Relaxed structures from a DFT study of As on Se's site at the Se core of the 30° Shockley partial in ZnSe (F-43m)

They can include metastable forms and reference structures, such as a clean host or a free molecule. Learned potentials proposed many of the starting structures, and made any amorphous part.

The host after the guest has left (288 Se and 288 Zn atoms), relaxed in r2SCAN:
576
Lattice="21.4935 -19.6491 0.9503 20.2659 19.6491 -1.1305 0 0 16.0278" pbc="T T T"
Se 10.999 9.364 -0.544
Zn 27.233 10.259 -0.529
Se 27.231 12.682 -0.491
Se 15.681 6.103 -0.386
Se 22.659 6.132 -0.355
Zn 17.99 6.921 -0.352
Zn 24.95 6.976 -0.418
Se 17.981 9.381 -0.384
Se 24.932 9.412 -0.436
Zn 13.321 10.173 -0.446
Zn 20.294 10.208 -0.382
Se 13.349 12.652 -0.442
Se 20.307 12.661 -0.361
Zn 15.679 13.457 -0.37
Zn 22.624 13.499 -0.393
Zn 22.717 3.688 -0.273
Se 22.657 15.945 -0.325
Zn 18.07 16.757 -0.277
Se 25.244 -0.423 -0.073
Zn 20.605 0.408 -0.089
Zn 27.486 0.466 -0.097
Zn 13.632 0.326 -0.022
Se 16.157 -3.691 0.145
Zn 18.442 -2.865 0.082
Zn 25.422 -2.882 0.118
Se 30.199 -3.629 0.227
Se 13.915 -6.971 0.328
Zn 30.181 -6.135 0.319
Zn 11.55 -2.852 0.322
Zn 9.284 -6.146 0.532
Se 9.267 -3.744 0.583
Zn 32.55 -2.918 0.567
Se 37.225 -3.724 0.653
Zn 4.718 -2.855 0.74
Se 4.798 -0.408 0.843
Se 32.763 -0.42 0.848
Se 39.681 -0.429 0.8
Zn 37.406 0.414 0.85
Zn 2.54 0.426 0.943
Se 37.576 2.862 1.052
Zn 5.122 3.671 1.176
Zn 33.077 3.796 1.196
Se 33.062 6.21 1.265
Zn 30.737 0.67 1.396
Se 9.886 2.764 1.417
Se 30.749 3.035 1.446
Zn 7.519 6.885 1.377
Se 12.178 6.078 1.531
Zn 28.407 7.034 1.453
Se 28.403 9.454 1.463
Zn 26.082 13.511 1.524
Zn 12.201 3.589 1.583
Se 26.127 6.161 1.582
Zn 14.492 6.898 1.605
Zn 21.483 6.949 1.646
Se 14.494 9.372 1.567
Se 21.462 9.397 1.619
Zn 16.813 10.188 1.617
Zn 23.768 10.232 1.574
Se 16.836 12.652 1.633
Se 23.769 12.671 1.601
Zn 19.16 13.478 1.648
Zn 10.081 0.261 1.708
Se 16.949 2.852 1.715
Se 23.895 2.859 1.74
Zn 19.243 3.671 1.739
Zn 26.155 3.728 1.657
Se 19.181 6.124 1.658
Se 19.207 15.935 1.718
Zn 21.536 16.779 1.692
Se 21.784 -0.418 1.931
Se 28.705 -0.408 1.932
Zn 17.155 0.404 1.915
Zn 24.06 0.416 1.913
Se 14.895 -0.432 1.972
Se 24.248 -16.768 2.1
Zn 19.636 -15.945 2.127
Se 19.627 -3.681 2.094
Se 26.635 -3.675 2.142
Zn 14.978 -2.87 2.146
Zn 21.924 -2.869 2.081
Se 19.696 -13.494 2.201
Se 26.657 -13.507 2.214
Zn 22.022 -12.672 2.182
Se 22.037 -10.214 2.205
Zn 17.411 -9.388 2.243
Zn 24.359 -9.408 2.22
Se 17.381 -6.947 2.225
Se 24.35 -6.943 2.187
Zn 26.67 -6.151 2.231
Zn 19.685 -6.13 2.176
Zn 28.956 -2.897 2.187
Zn 15.119 -12.642 2.286
Se 29.016 -10.27 2.307
Se 15.1 -10.212 2.324
Se 31.348 -6.958 2.342
Zn 12.747 -6.153 2.338
Se 12.713 -3.735 2.298
Zn 31.333 -9.451 2.393
Zn 10.455 -9.388 2.475
Se 10.441 -6.969 2.522
Zn 33.684 -6.186 2.507
Se 33.729 -3.702 2.572
Zn 8.133 -2.842 2.58
Se 5.824 -3.713 2.724
Zn 36.083 -2.906 2.66
Se 36.227 -0.437 2.839
Zn 6.03 0.403 2.819
Zn 40.855 0.418 2.811
Se 1.373 -0.412 2.939
Zn 33.986 0.462 2.873
Se 8.203 -0.499 2.984
Zn 36.472 3.716 3.067
Se 6.28 2.861 3.182
Se 34.146 2.887 3.177
Zn 31.907 7.029 3.286
Zn 8.679 3.544 3.376
Se 8.672 6.057 3.401
Se 29.586 6.237 3.443
Zn 29.549 3.83 3.466
Zn 10.991 6.885 3.513
Se 11.002 9.376 3.463
Zn 27.237 10.267 3.479
Se 27.236 12.693 3.515
Se 13.448 2.826 3.633
Se 15.692 6.115 3.622
Zn 24.953 6.981 3.59
Se 17.987 9.389 3.623
Se 24.936 9.418 3.571
Zn 13.326 10.18 3.561
Zn 20.301 10.214 3.625
Se 13.351 12.658 3.565
Se 20.313 12.668 3.647
Zn 15.682 13.461 3.637
Zn 22.631 13.506 3.613
Se 27.33 2.891 3.666
Zn 15.745 3.651 3.701
Zn 22.719 3.691 3.735
Se 22.662 6.136 3.653
Zn 18.001 6.93 3.656
Se 22.669 15.954 3.683
Zn 18.072 16.759 3.729
Se 20.436 2.857 3.757
Se 11.465 -0.474 3.883
Se 18.329 -0.415 3.938
Se 25.245 -0.422 3.935
Zn 20.607 0.41 3.922
Zn 27.487 0.467 3.91
Zn 13.701 0.371 3.954
Se 20.765 -16.776 4.121
Zn 23.103 -15.949 4.103
Se 23.117 -3.681 4.098
Zn 18.446 -2.863 4.09
Zn 25.423 -2.881 4.125
Se 23.168 -13.488 4.181
Zn 18.562 -12.664 4.213
Zn 25.503 -12.684 4.209
Se 18.564 -10.217 4.241
Se 25.524 -10.215 4.228
Zn 20.879 -9.399 4.209
Se 20.859 -6.946 4.182
Se 27.86 -6.944 4.248
Zn 16.212 -6.127 4.231
Zn 23.17 -6.14 4.182
Se 16.16 -3.688 4.154
Se 30.199 -3.627 4.233
Se 16.242 -13.493 4.277
Zn 13.94 -9.392 4.338
Zn 27.856 -9.427 4.29
Se 13.916 -6.965 4.336
Zn 30.182 -6.133 4.325
Zn 11.539 -2.868 4.291
Se 11.623 -10.199 4.463
Zn 9.289 -6.13 4.546
Se 9.259 -3.719 4.597
Zn 32.551 -2.917 4.574
Se 37.227 -3.721 4.66
Zn 4.729 -2.838 4.743
Se 4.819 -0.388 4.85
Se 39.684 -0.427 4.804
Se 32.762 -0.419 4.854
Zn 37.408 0.414 4.855
Zn 2.55 0.427 4.95
Se 37.577 2.862 5.058
Zn 5.11 3.686 5.167
Zn 33.078 3.796 5.202
Se 33.063 6.21 5.271
Zn 30.737 0.672 5.403
Se 9.896 2.792 5.436
Zn 7.504 6.922 5.368
Se 30.749 3.036 5.453
Se 12.183 6.095 5.538
Zn 28.408 7.037 5.46
Se 28.406 9.459 5.47
Zn 26.092 13.527 5.53
Zn 12.213 3.613 5.593
Se 26.129 6.164 5.59
Zn 14.5 6.907 5.612
Se 14.498 9.38 5.574
Se 21.467 9.402 5.627
Zn 16.817 10.192 5.623
Zn 23.774 10.241 5.581
Se 16.839 12.656 5.64
Se 23.779 12.683 5.608
Se 16.954 2.855 5.729
Se 23.896 2.86 5.747
Zn 19.249 3.673 5.749
Zn 26.156 3.73 5.664
Se 19.185 6.127 5.667
Zn 21.487 6.953 5.655
Zn 19.162 13.481 5.655
Se 19.209 15.938 5.724
Zn 21.538 16.782 5.698
Zn 10.191 0.315 5.752
Se 21.785 -0.417 5.94
Se 28.705 -0.407 5.94
Zn 17.146 0.404 5.924
Zn 24.061 0.417 5.921
Se 14.876 -0.42 5.982
Se 24.245 -16.764 6.103
Zn 19.638 -15.945 6.132
Se 19.628 -3.681 6.101
Se 26.636 -3.674 6.149
Zn 14.978 -2.864 6.15
Zn 21.926 -2.869 6.089
Se 19.698 -13.493 6.208
Se 26.652 -13.494 6.216
Zn 22.023 -12.671 6.188
Se 22.039 -10.214 6.212
Zn 24.361 -9.408 6.227
Se 17.384 -6.947 6.231
Se 24.352 -6.943 6.194
Zn 26.671 -6.15 6.238
Zn 19.687 -6.13 6.183
Zn 28.957 -2.896 6.194
Zn 15.121 -12.642 6.292
Se 15.103 -10.212 6.329
Se 29.012 -10.244 6.308
Zn 17.413 -9.388 6.25
Se 31.35 -6.952 6.349
Zn 12.749 -6.133 6.342
Se 12.703 -3.709 6.29
Zn 31.336 -9.443 6.401
Zn 10.458 -9.383 6.482
Se 10.445 -6.961 6.529
Zn 33.686 -6.182 6.514
Se 33.73 -3.699 6.58
Zn 8.163 -2.845 6.637
Se 5.842 -3.686 6.732
Zn 36.084 -2.905 6.667
Se 36.228 -0.436 6.845
Zn 40.854 0.42 6.816
Se 1.374 -0.409 6.943
Zn 5.972 0.453 6.857
Zn 33.986 0.462 6.879
Se 8.201 -0.428 6.952
Zn 36.473 3.717 7.074
Se 6.265 2.895 7.182
Se 34.146 2.888 7.184
Zn 31.908 7.028 7.292
Zn 8.656 3.636 7.362
Se 8.659 6.116 7.392
Se 29.587 6.237 7.449
Zn 29.549 3.831 7.472
Zn 10.996 6.892 7.525
Se 11.004 9.382 7.471
Zn 27.238 10.27 7.486
Se 27.236 12.698 7.522
Se 13.444 2.835 7.64
Se 15.689 6.117 7.631
Zn 24.953 6.983 7.597
Se 17.986 9.389 7.631
Se 24.937 9.421 7.578
Zn 13.327 10.182 7.57
Zn 20.3 10.214 7.633
Se 13.352 12.659 7.573
Zn 15.683 13.462 7.644
Zn 22.631 13.506 7.621
Se 27.331 2.892 7.673
Zn 15.748 3.655 7.714
Zn 22.72 3.691 7.743
Se 22.662 6.137 7.66
Zn 18 6.93 7.664
Se 20.313 12.668 7.654
Se 22.668 15.954 7.69
Zn 18.071 16.76 7.735
Se 20.436 2.857 7.767
Se 11.455 -0.459 7.885
Se 18.324 -0.416 7.943
Se 25.245 -0.423 7.942
Zn 20.603 0.41 7.928
Zn 27.487 0.467 7.917
Zn 13.696 0.395 7.986
Se 20.764 -16.775 8.127
Zn 23.102 -15.946 8.109
Se 23.117 -3.682 8.106
Zn 18.444 -2.863 8.095
Zn 25.424 -2.882 8.133
Se 23.168 -13.487 8.189
Zn 18.563 -12.664 8.22
Zn 25.502 -12.682 8.218
Se 18.565 -10.216 8.248
Se 25.524 -10.213 8.236
Zn 20.881 -9.399 8.216
Se 20.86 -6.946 8.189
Zn 16.212 -6.125 8.235
Zn 23.171 -6.141 8.19
Se 16.156 -3.686 8.156
Se 30.2 -3.626 8.241
Se 16.243 -13.492 8.284
Zn 13.941 -9.391 8.34
Zn 27.854 -9.422 8.302
Se 13.916 -6.963 8.333
Se 27.86 -6.939 8.257
Zn 30.183 -6.131 8.334
Zn 11.548 -2.856 8.311
Se 11.625 -10.2 8.467
Zn 9.29 -6.136 8.553
Se 9.27 -3.716 8.625
Zn 32.551 -2.915 8.581
Se 37.226 -3.721 8.667
Zn 4.727 -2.842 8.755
Se 39.683 -0.427 8.808
Se 4.808 -0.39 8.866
Se 32.763 -0.418 8.861
Zn 37.407 0.415 8.861
Zn 2.536 0.43 8.96
Zn 9.467 0.323 9.069
Se 37.577 2.863 9.066
Zn 5.102 3.688 9.188
Zn 33.078 3.796 9.209
Se 33.063 6.21 9.277
Zn 30.737 0.671 9.409
Se 9.808 2.795 9.376
Zn 7.5 6.926 9.39
Se 30.749 3.035 9.459
Se 12.161 6.054 9.544
Zn 28.407 7.035 9.466
Se 28.405 9.456 9.475
Zn 26.087 13.52 9.541
Zn 12.17 3.549 9.6
Se 26.128 6.162 9.596
Zn 14.477 6.886 9.622
Se 14.489 9.363 9.581
Se 21.463 9.399 9.634
Zn 16.808 10.183 9.631
Zn 23.77 10.236 9.589
Se 16.834 12.649 9.647
Se 23.774 12.678 9.616
Se 16.949 2.85 9.737
Zn 26.155 3.729 9.671
Se 19.181 6.124 9.675
Zn 21.483 6.95 9.662
Zn 19.157 13.476 9.662
Se 19.204 15.934 9.73
Zn 21.532 16.778 9.705
Se 23.895 2.859 9.755
Zn 19.244 3.67 9.757
Se 21.783 -0.419 9.945
Se 28.706 -0.408 9.947
Zn 17.132 0.397 9.93
Zn 24.059 0.416 9.927
Se 14.863 -0.421 9.997
Se 24.239 -16.763 10.111
Zn 19.638 -15.944 10.14
Se 19.625 -3.681 10.107
Zn 21.923 -2.87 10.095
Se 19.699 -13.493 10.216
Se 26.649 -13.493 10.227
Zn 22.024 -12.672 10.197
Se 22.039 -10.214 10.22
Zn 24.362 -9.409 10.238
Se 17.381 -6.946 10.237
Se 24.352 -6.944 10.203
Zn 26.671 -6.152 10.249
Zn 19.685 -6.13 10.189
Se 26.636 -3.675 10.158
Zn 14.967 -2.865 10.152
Zn 28.957 -2.896 10.202
Zn 15.12 -12.64 10.298
Se 15.101 -10.21 10.333
Se 29.01 -10.241 10.32
Zn 17.412 -9.387 10.256
Zn 12.752 -6.136 10.341
Se 12.703 -3.721 10.3
Zn 31.336 -9.444 10.411
Se 31.349 -6.952 10.357
Zn 10.457 -9.388 10.486
Se 10.447 -6.968 10.531
Zn 33.685 -6.183 10.522
Se 33.729 -3.7 10.587
Se 5.836 -3.696 10.741
Zn 8.157 -2.854 10.669
Zn 36.084 -2.905 10.674
Zn 40.847 0.419 10.823
Se 1.365 -0.412 10.949
Se 36.228 -0.436 10.851
Zn 5.957 0.414 10.898
Zn 33.986 0.462 10.886
Se 8.192 -0.439 10.952
Zn 36.473 3.717 11.081
Se 6.244 2.869 11.195
Se 34.146 2.888 11.191
Zn 31.907 7.026 11.298
Zn 8.63 3.598 11.368
Se 8.654 6.09 11.4
Zn 29.549 3.829 11.479
Se 29.586 6.235 11.455
Zn 10.989 6.876 11.531
Se 11 9.369 11.477
Zn 27.233 10.261 11.492
Se 27.23 12.685 11.529
Se 13.421 2.8 11.641
Se 15.677 6.102 11.636
Zn 24.95 6.977 11.604
Se 17.979 9.38 11.637
Se 24.932 9.414 11.585
Zn 13.323 10.175 11.577
Zn 20.293 10.207 11.639
Se 13.349 12.653 11.579
Zn 22.624 13.498 11.629
Se 27.33 2.89 11.679
Zn 15.718 3.636 11.715
Zn 22.717 3.688 11.749
Se 22.659 6.133 11.667
Zn 17.988 6.921 11.67
Se 20.306 12.66 11.66
Zn 15.68 13.458 11.651
Se 22.655 15.944 11.696
Zn 18.069 16.758 11.743
Se 11.448 -0.544 11.845
Se 20.433 2.854 11.773
Se 18.319 -0.417 11.948
Se 25.244 -0.424 11.948
Zn 20.599 0.407 11.933
Zn 27.486 0.466 11.924
Zn 13.629 0.342 12.019
Se 20.763 -16.776 12.136
Zn 23.101 -15.947 12.123
Se 23.116 -3.682 12.112
Zn 18.438 -2.865 12.101
Zn 25.422 -2.883 12.14
Se 23.169 -13.488 12.198
Zn 18.562 -12.663 12.227
Zn 25.505 -12.687 12.235
Se 25.525 -10.217 12.247
Zn 20.879 -9.4 12.224
Se 20.858 -6.946 12.196
Zn 16.207 -6.125 12.242
Zn 23.169 -6.141 12.197
Se 16.151 -3.687 12.161
Se 30.199 -3.628 12.249
Se 16.242 -13.491 12.29
Se 18.563 -10.216 12.255
Zn 13.939 -9.391 12.347
Zn 27.856 -9.429 12.32
Se 13.913 -6.965 12.34
Se 27.86 -6.945 12.267
Zn 30.182 -6.133 12.342
Zn 11.562 -2.857 12.362
Se 11.624 -10.203 12.472
Zn 9.284 -6.153 12.556
Se 9.277 -3.746 12.629
Zn 32.551 -2.917 12.589
Se 37.224 -3.724 12.674
Zn 4.715 -2.859 12.767
Se 39.68 -0.429 12.817
Se 4.776 -0.411 12.881
Se 32.763 -0.419 12.869
Zn 37.406 0.415 12.869
Zn 2.519 0.429 12.971
Zn 9.564 0.269 13.087
Se 37.576 2.862 13.073
Zn 5.11 3.673 13.213
Zn 33.077 3.796 13.217
Se 33.062 6.21 13.285
Zn 30.737 0.67 13.416
Se 9.822 2.77 13.369
Zn 7.513 6.892 13.413
Se 30.749 3.034 13.467
Zn 28.406 7.031 13.473
Se 28.403 9.451 13.483
Zn 26.082 13.512 13.548
Zn 12.169 3.544 13.601
Se 12.162 6.05 13.55
Se 26.126 6.159 13.603
Zn 14.475 6.882 13.628
Se 14.487 9.36 13.588
Se 21.459 9.394 13.64
Zn 16.806 10.18 13.638
Zn 23.766 10.23 13.596
Se 23.768 12.67 13.622
Se 16.942 2.847 13.738
Zn 26.155 3.726 13.678
Se 19.177 6.121 13.679
Zn 21.479 6.946 13.668
Se 16.832 12.646 13.654
Zn 19.155 13.474 13.669
Se 19.2 15.931 13.738
Zn 21.529 16.775 13.713
Se 23.894 2.857 13.761
Zn 19.237 3.667 13.761
Se 21.783 -0.419 13.95
Zn 17.134 0.397 13.938
Zn 24.059 0.414 13.933
Se 14.873 -0.431 14.008
Se 28.705 -0.408 13.953
Se 24.239 -16.767 14.122
Zn 19.637 -15.945 14.148
Se 19.624 -3.682 14.113
Zn 21.921 -2.871 14.101
Se 19.697 -13.493 14.223
Se 26.653 -13.506 14.24
Zn 22.023 -12.673 14.206
Se 22.038 -10.215 14.227
Zn 24.36 -9.41 14.245
Se 17.379 -6.947 14.243
Se 24.351 -6.944 14.209
Zn 19.683 -6.131 14.195
Se 26.635 -3.676 14.165
Zn 14.97 -2.87 14.165
Zn 28.956 -2.897 14.209
Zn 15.119 -12.641 14.306
Se 29.014 -10.265 14.332
Se 15.099 -10.211 14.341
Zn 17.409 -9.388 14.263
Zn 26.67 -6.153 14.257
Se 12.713 -3.741 14.331
Zn 31.334 -9.453 14.417
Se 31.348 -6.959 14.364
Zn 12.749 -6.153 14.358
Zn 10.456 -9.395 14.493
Se 10.444 -6.978 14.539
Zn 33.684 -6.187 14.528
Se 33.729 -3.703 14.594
Zn 8.139 -2.829 14.632
Se 5.828 -3.711 14.747
Zn 36.083 -2.906 14.681
Zn 40.845 0.418 14.833
Se 8.239 -0.464 14.935
Se 36.228 -0.438 14.859
Zn 6.027 0.363 14.869
Zn 33.986 0.462 14.894
Se 1.359 -0.415 14.962
Zn 36.472 3.717 15.088
Se 6.262 2.838 15.207
Se 34.145 2.887 15.199
Zn 31.906 7.026 15.307
Zn 8.66 3.506 15.388
Se 8.668 6.033 15.419
Zn 29.549 3.829 15.486
Se 29.585 6.235 15.464
Zn 10.985 6.869 15.534
Se 13.424 2.799 15.648
Se 27.33 2.89 15.687
Zn 15.717 3.635 15.718
Se 20.433 2.855 15.777
Se 11.424 -0.513 15.922
Se 18.329 -0.418 15.953
Se 20.762 -16.777 16.144
Zn 23.102 -15.949 16.132
Se 23.115 -3.681 16.118
Se 23.168 -13.489 16.205
Zn 18.561 -12.663 16.234
Zn 25.505 -12.689 16.24
Zn 20.877 -9.399 16.23
Se 20.856 -6.946 16.202
Zn 23.168 -6.14 16.203
Se 16.241 -13.491 16.298
Se 18.562 -10.216 16.262
Se 25.525 -10.219 16.253
Zn 27.858 -9.435 16.323
Se 27.86 -6.949 16.273
Zn 16.209 -6.128 16.251
Zn 13.94 -9.397 16.358
Se 11.622 -10.203 16.483
